First-principles data

GGA-PBEsol predicts that a 2D sheet of CrPCl (uniaxially strained in-plane by +1%, normal to a shortest lattice vector) (remark: doubtful) has an E_vac − E_VBM of 6.10 eV.
SevenNet-0 (machine-learned potential) predicts that AuCu5Cl6 [P3m1] has a volume per atom of 20.7 Å³/atom.
GGA-PBEsol gives CdInGaTe4 [P222] an electron effective mass m* of 0.10 m_e.
GGA-PBE gives TlInClBr [P4mm] (under uniaxial strain of +2% in the [001] direction) a hole effective mass (harmonic mean over directions) of 0.473 m_e, a total energy per atom referenced to zero strain of 0.562 meV per atom and an applied uniaxial stress (σ > 0 for tension) of 0.283 GPa.
GGA-PBEsol predicts that A15 Ta3Si has a DOS within ~0.2 eV of EF of 1.079 states/eV per atom.
LDA gives Nb3MoCo12 [P4/mmm] (remark: doubtful: it includes the strain energy of another functional's geometry) an E_f of -0.21 eV atom⁻¹.
r²SCAN+D3(BJ) predicts that Ge2S3Se [P3m1] has a calculated VBM–CBM gap of 0.26 eV.
rev-vdW-DF2 predicts that PbSiC2 [Pmm2] has a DOS within ~0.2 eV of EF of 0.306 states/eV per atom and an average vF of 7.938 10⁵ m/s.
GGA-PBE gives CrFeAl2Ge2 [P-4m2] (+1% equibiaxial strain in (100)) a magnetic moment of 0.49 μB/atom.
GGA-PBE predicts that BiGaO3 [C2/m] (under uniaxial strain of +0.8% in the [001] direction) has a volume per atom of 13.9 Å³/atom.
MACE-MPA-0 (machine-learned potential) gives MgZnSe2 [Cm] a volume per atom of 25.5 Å³/atom.
vdW-DF-cx gives RuNiGe2 [Pmc21] (+1.2% equibiaxial strain in (001)) a calculated VBM–CBM gap of 0.00 eV.